crystal, symmetry, system, method, "d(C–C) (most elongated C–C bond, tensile strain ε = 0%) [angstrom]", "d(C–C) (most elongated C–C bond, tensile strain ε = 1%) [angstrom]", "d(C–C) (most elongated C–C bond, tensile strain ε = 2.5%) [angstrom]", "d(C–C) (most elongated C–C bond, tensile strain ε = 5%) [angstrom]", "d(C–C) (most elongated C–C bond, tensile strain ε = 7.5%) [angstrom]", "d(C–C) (most elongated C–C bond, tensile strain ε = 10%) [angstrom]"
C, "Fd3̄m, no. 227", [221] tensile deformation with full transverse and shear relaxation, r²SCAN, 1.541, 1.555, 1.576, 1.614, 1.657, 1.707